DFT results

According to dielectric-dependent range-separated hybrid r2SCAN, a freestanding 2H-phase WSe2 monolayer with one W atom replaced by Nb under 4% in-plane biaxial tension (remark: a charge is only barely stable) has a most stable charge with Fermi level in mid gap of -1 e, a highest stable charge of 1 e and a lowest stable charge of -1 e.

According to HSE06 on r2SCAN geometries, an O atom (bonded to 2 In, 1 Ga and 1 Zn; 3.56 Å from the defect) at interstitial H (charge -1; as a hydroxyl; nearest metals In at 2.6 Å, Zn at 2.6 Å, Ga at 2.7 Å, In at 2.7 Å and In at 2.7 Å) in InGaZnO4 with an amorphous structure (remark: such values missed their lab check; a learned potential made the glass; metals trap two of the electrons, and in HSE06 such forms are almost never as stable as charge +1) has a quadrupole coupling C_Q of ¹⁷O of 1.81 MHz.

At the r2SCAN+rVV10 level, a (010)-cut slab of θ-Al2O3 (C2/m) with 12 cationic layers and vacuum on both sides (indices defined for lattice constants 11.8, 2.9, 5.6 Å, nothing adsorbed) (remark: not checked against measurements) shows a surface stress along the cell's 5.61 Å edge (positive if tensile) of -1.56 N/m, a surface stress perpendicular to the cell's 5.61 Å edge (positive if tensile) of 0.45 N/m and a magnitude of the shear surface stress along the cell's 5.61 Å edge of 0.70 N/m.

According to HSE06-D3(BJ)//r2SCAN+rVV10 with a CCSD(T) cluster correction, the etch step (*O)2SiF2 + H2(g) → (*O)SiHF2 + *OH (H2 breaking the Si-O back bond; once the site has reacted with 1 HF) on (101)-oriented α-cristobalite SiO2 with 4.9 single surface silanol groups per square nanometer (1.63 nm² surface cell) (remark: r2SCAN+rVV10 missed its lab check on barriers) has an activation barrier (from the adsorbed state) of 2.60 eV, a transition-state energy (relative to the separated reactants) of 2.50 eV and a reverse barrier of 1.51 eV.